* 2H-copper(I) aluminate [P6_3/mmc], P_Al defect, on 1 of 8 sublattice sites: DD-RSH-CAM calculated width of the largest electronic gap close to EF 2.928 eV, calculated ε(lowest unoccupied) − ε(highest occupied) 2.928 eV